Calculated properties

Crystal; Symmetry; System; Method; Remark; Result
interstitial O near the interface of amorphous HfO2 on amorphous InGa3Zn2O8; -; 0.7 Å into the amorphous HfO2 from interface 1, bonded to 2 O at charge +2, bonded to 2 Hf + 2 Zn at charge -2; DFT-HSE06; "one site in one model; a metastable level; includes a wider rearrangement of the stack; this method missed its lab check"; "(-1/-2) charge transition level above the VBM of amorphous InGa3Zn2O8 1.54 eV; E_CBM(a-InGa3Zn2O8) − ε(-1/-2) 1.32 eV; (-1/-2) charge transition level above the VBM of amorphous HfO2 0.99 eV; E_CBM(a-HfO2) − ε(-1/-2) 4.57 eV"
Co; P6_3/mmc, hexagonal; Y_Co at a basal <a>-type edge dislocation, 1/3⟨11-20⟩(0001) slip system, line direction ξ = ⟨1-100⟩, 1 defect per 8.7 Å of line length; RPBE; -; "distance between Y and its closest neighboring atom at the core 2.65 Å; Löwdin atomic charge of Y at the dislocation core -0.47 e; Hirshfeld-projected atomic moment of yttrium at the dislocation core 0.29 μB; distance r from the core center, most stable site 2.2 Å; excess Voronoi volume of the lowest-energy site, evaluated in the undecorated dislocation core 5.4 %"
interstitial C atom close to the interface between Al2O3 and 4H-SiC(0001); -; Al2O3/4H-SiC(000-1) C-face interface 2, 0.5 Å into the amorphous Al2O3, neighbours 1 C, 3 Si at q = +2 and 2 Al, 1 C, 1 Si at q = -4; DFT-HSE06; "one site in one model; involves a charge that breaks a bond of the interface's own"; "total spin magnetization in charge state -1 1 μB; nearest-neighbour distance of the C atom (C–O), q = -1 1.317 Å; atomic charge of C in the intrinsic atomic orbital basis, charge state -1 0.13 e; largest atomic Hirshfeld spin population, on C, charge state -1 0.56 μB"
amorphous In-Zn mixed oxide with a molar In-to-Zn ratio of 1:2; -; O atom (neighbours Zn at 1.91 Å (which has 4 O), Zn at 2.00 Å (5 O), In at 2.11 Å (6 O), Zn at 2.40 Å (5 O)), sample 3, generated by quenching, no defect introduced, smeared by 1 eV, energy axis anchored to the peak position measured for ZnO; LAK with a full core hole on r2SCAN geometries; "such values missed their lab check; a learned potential made the glass"; "oxygen K-edge photoabsorption onset (defined by σ reaching 0.25 Mb) 531.83 eV; O K-edge XAS intensity-weighted average energy (IWAE, 528–548 eV) 538.28 eV; location of the 1st of 2 maxima in the O K-edge absorption cross-section 534.2 eV; O K-edge absorption peak energy (2nd of 2 peaks) 539.5 eV"
gaseous Ni(allyl)(hfac); -; name: (allyl)(hexafluoroacetylacetonato)nickel; G0W0@ωB97X-D3(BJ)//ωB97X-D3(BJ); not checked against measurements; "E_B of occupied level 25 (numbered from the HOMO, degenerate levels grouped) 18.2 eV; E_B of occupied level 26 (numbered from the HOMO, degenerate levels grouped) 18.4 eV; E_B of occupied level 27 (numbered from the HOMO, degenerate levels grouped) 19.4 eV; E_B of occupied level 28 (numbered from the HOMO, degenerate levels grouped) 20.4 eV; E_B of occupied level 29 (numbered from the HOMO, degenerate levels grouped) 20.9 eV; E_B of occupied level 30 (numbered from the HOMO, degenerate levels grouped) 22.0 eV"
GaN; P6_3mc, hexagonal; brittle cleavage along a (10-10) sheet of Sc solutes occupying Ga lattice sites, hexagonal wurtzite, scandium sheet concentration 1.51 atoms per nm² or 1 for every 4 primitive 2D cells, uncharged cell, split between atomic planes spaced 1.84 Å, each surface exposing both Ga and N; DFT-r2SCAN; -; "tensile stress across the cleavage plane when rigidly opened by 0.25 Å 31.2 GPa; tensile stress across the cleavage plane when rigidly opened by 0.45 Å 35.8 GPa; tensile stress across the cleavage plane when rigidly opened by 0.65 Å 33.6 GPa; tensile stress across the cleavage plane when rigidly opened by 0.9 Å 27.3 GPa; tensile stress across the cleavage plane when rigidly opened by 1.4 Å 14.6 GPa; tensile stress across the cleavage plane when rigidly opened by 2.2 Å 4.57 GPa"
loss of one O atom from adsorbed MoO2F2 to the Mo(110) surface, leaving MoOF2* and O*, at a CO precoverage of 10.7 per nm²; -; 1.12 nm² surface supercell; harmonic transition-state theory on RPBE//rev-vdW-DF2; "the layer rearranges into a higher form than its reference, and a lower one may exist; may be too fast, as any rise to the separated fragments isn't counted; the reactant is unbound in this method, so this means little"; "log10 of the forward rate coefficient in s⁻¹ at 200 °C 1.2; log10 of the forward rate coefficient in s⁻¹ at 300 °C 3.1; log10 of the forward rate coefficient in s⁻¹ at 400 °C 4.5"
gaseous Ti(CF3)(OMe)3; -; name: trimethoxo(trifluoromethyl)titanium; G0W0@ωB97X-D3(BJ)//ωB97X-D3(BJ); not checked against measurements; "E_B of occupied level 7 (numbered from the HOMO, degenerate levels grouped) 15.6 eV; E_B of occupied level 8 (numbered from the HOMO, degenerate levels grouped) 15.7 eV; E_B of occupied level 9 (numbered from the HOMO, degenerate levels grouped) 16.0 eV; E_B of occupied level 10 (numbered from the HOMO, degenerate levels grouped) 17.8 eV; E_B of occupied level 11 (numbered from the HOMO, degenerate levels grouped) 18.7 eV; E_B of occupied level 12 (numbered from the HOMO, degenerate levels grouped) 22.0 eV"
amorphous phase of In-Ga-Zn-O with 1:2:1 cation stoichiometry; -; "O atom (bonded to 1 In, 1 Ga and 1 Zn; 3.90 Å from the defect) at interstitial H (charge +1; as a hydroxyl; nearest metals Ga at 2.4 Å, Ga at 2.5 Å, In at 2.6 Å, Ga at 2.7 Å and In at 3.0 Å)"; LAK on r2SCAN geometries; "such values missed their lab check; a learned potential made the glass"; oxygen-17 quadrupolar coupling C_Q 4.42 MHz
wurtzite AlN; P63mc; Ga on Al's site next to a vacancy of N, net spin 0 μB at charge -1 and 1 μB at charge -2, in a metastable form at charge -1; r2SCAN + one-dimensional multiphonon theory with HSE06 coupling; "a lower electronic state was found; other routes probably dominate; such values missed their lab check badly, and real capture can be far faster"; direct non-radiative multiphonon capture cross-section for electrons at 300 K, defect initially in charge state -1 2.5e-20 cm²
a-InGaZnO4 at a low density of 5.53 g/cm³; -; "O atom (of a hydroxyl; neighbours Zn at 2.03 Å (which has 4 O), Zn at 2.05 Å (4 O), In at 2.47 Å (6 O); H at 0.968 Å; 0.97 Å from the defect) at interstitial H (charge +1; as a hydroxyl; nearest metals Zn at 2.5 Å, Zn at 2.5 Å, In at 2.8 Å, Zn at 3.4 Å and In at 3.5 Å), broadening of 1 eV, energy axis shifted so the ZnO peak matches experiment"; LAK with a full core hole on r2SCAN geometries; "not checked against measurements; a learned potential made the glass"; "O K-edge σ_abs at peak 1 of 3 1.43 Mb; O K-edge XAS peak cross-section (peak 2 of 3) 0.87 Mb; O K-edge XANES peak cross-section (peak 3 of 3) 0.44 Mb"
amorphous Ga-Zn mixed oxide with a molar Ga-to-Zn ratio of 1:5; -; "Zn atom (bonded to 5 O; 3.99 Å from the defect) at an O vacancy (charge 0; the missing O was bonded to 1 Ga and 2 Zn; nearest metals Zn at 1.6 Å, Zn at 1.6 Å, Ga at 2.4 Å, Zn at 2.7 Å and Zn at 2.8 Å)"; HSE06 on r2SCAN geometries; "such values missed their lab check; a learned potential made the glass"; QCC C_Q for Zn-67 -23.5 MHz
the reaction SiHCl3* → SiHCl2* + Cl* on Si-terminated NbSi2(10-12) precovered with 13.7 Si per nm²; -; 1.53 nm² cell; harmonic transition-state theory on r2SCAN+rVV10//rev-vdW-DF2; "the same calculation in rev-vdW-DF2 missed its lab check on clean surfaces' barriers; the layer has a lower arrangement that the search missed"; "log10 of the forward rate coefficient in s⁻¹ at 200 °C 3.5; log10 of the forward rate coefficient in s⁻¹ at 300 °C 5.1; log10 of the forward rate coefficient in s⁻¹ at 400 °C 6.1; log10 of the reaction probability per gas-surface collision at 300 °C -7.0"
reaction Ru(C2H5)Cp(CO)2* → Ru(C2H4)Cp(CO)2* + H* on Ru(0001) precovered with 10.1 O per nm²; -; 1.59 nm² surface supercell; r2SCAN+rVV10//rev-vdW-DF2; the same calculation in rev-vdW-DF2 missed its lab check on clean surfaces' barriers; forward barrier E_a,fwd, referenced to the adsorbed reactant 1.20 eV
pristine (111) facet of Ni; -; ordered monolayer of the alcohol C4H10O (R-OH → RO* + ½ H2, R = butyl), 1-molecule cell, 4.81 molecules/nm²; BEEF-vdW on rev-vdW-DF2 geometries; not checked against measurements; "grafting energy per molecule from the vapour onto the ungrafted surface (favourable when negative) -0.42 eV; bare-substrate work function 5.28 eV"
H atom loss from gaseous SeH(NiPr2) to form Se(NiPr2); -; -; PBE0-D3(BJ)//ωB97X-D3(BJ); not checked against measurements; BDE at 0 K 2.50 eV
α-SiO2 (cristobalite) (101) functionalized with 4.9 NH2 groups per nm²; -; "etch step (*O)2SiF2 + HF(g) → (*O)SiF3 + *OH (HF breaking the Si-O back bond, with a neighbouring group of the surface as the proton's relay; once the site has reacted with 1 HF), 1.63 nm² supercell"; HSE06-D3(BJ)//r2SCAN+rVV10; the surface is metastable, as it has a lower form; "calculated band gap of the thin slab before the reaction step, including surface states 6.05 eV; highest occupied level of the slab relative to the vacuum level before reaction -6.88 eV; E_LUMO − E_vac of the slab before reaction -0.83 eV; calculated electronic gap of the thin slab model with surface-bound products, counting surface states 6.14 eV"
monoclinic HfO2; P21/c; F on O's site next to Y on Hf's site, in its lowest form at each charge; DFT-r2SCAN; not checked against measurements; "relaxation volume of the defect with charge 0 6.8 Å^3; slope of the defect formation energy versus biaxial strain in the (001) plane (tensile positive) for charge state 0 -113 meV/%; strain coefficient of the formation energy for uniaxial stress along [100], tension positive, charge state q = 0 -46 meV/%"
reaction Si2H6* → 2 SiH3* on Si-terminated tetragonal WSi2(112) precovered with 14.5 Si per nm²; -; 1.24 nm² surface supercell; harmonic transition-state theory on RPBE//rev-vdW-DF2; "the surface itself rearranges; the layer rearranges into a lower form than its reference; the search may have missed a lower arrangement of the layer"; log10(k_rev/s⁻¹) at 300 °C, per site at unit coverages -13.0
amorphous Ga-Zn mixed oxide with a molar Ga-to-Zn ratio of 1:2; -; "O atom (bonded to 1 Ga and 3 Zn; 2.86 Å from the defect) at an O vacancy with one H 3.9 Å away (charge -1; as H on metal; the missing O was bonded to 1 Ga and 3 Zn; the metals nearest to the vacant site are Zn at 1.5 Å, Zn at 1.6 Å, Zn at 1.8 Å, Zn at 2.0 Å and Zn at 3.3 Å)"; HSE06 on r2SCAN geometries; "such values missed their lab check; a learned potential made the glass; metals trap two of the electrons, and in HSE06 such forms are almost never as stable as charge +1"; oxygen-17 quadrupolar coupling C_Q 4.12 MHz
HfZrO4; Pc, monoclinic; Co_Hf center, polar orthorhombic phase, Hf and Zr in alternate (001) planes, charge -2, spin 3/2, about C1 symmetry, nucleus: O with 1 Zr at 2.05 Å, 1 Hf at 2.07 Å and 1 Co at 2.08 Å, 2.08 Å from the atom with the most spin; DD-PBE0 on HSE06 geometries; -; "¹⁷O isotropic hyperfine coupling constant -12.0 MHz; ¹⁷O dipolar hyperfine coupling T (A∥ = a_iso + 2T) -2.23 MHz; ¹⁷O quadrupolar coupling constant C_Q 1.71 MHz; site spin magnetisation (Voronoi-cell integration) 0.035 electrons"
molybdenum interstitial in amorphous Y2O3; -; energetically preferred site of each cell, arithmetic mean over cells; DD-PBE0 on r2SCAN geometries; "not checked against measurements; a learned potential made the glass; charge or spin leaves the guest in some cells"; (+/0) level relative to the valence band maximum 4.80 eV
cubic Sc2O3; -; Al_Sc–V_Sc pair, ground-state configuration in each charge state; DD-r2SCAN; "the pair may not be bound; not checked against measurements"; "lowest eigenvalue of the elastic dipole tensor in charge state -3, with the Fermi level at the VBM (positive for lattice expansion) -1.6 eV; elastic dipole P_mid (intermediate eigenvalue, positive for outward expansion of the crystal), charge -3, E_F = VBM 0.5 eV; highest principal component of the elastic dipole tensor, P_max (charge state -3, Fermi level at the valence band maximum, positive for expansion of the host) 8.2 eV"
Si(100)(2×1) with 0.5 ML NH2 and 0.5 ML H paired on each dimer, with NH2 confined to one side of the row; -; "C atom (bonded to 2 H, C and Al; one of 3 alike) of intact adsorbed AlEt3, θ = 0.85 nm⁻²"; HSE06 ΔSCF on r2SCAN+rVV10 geometries; its lab check passed, but had no case like this; C 1s core-level binding energy (CLBE, from the surface's pre-adsorption vacuum level, aligned to one measured peak) 287.28 eV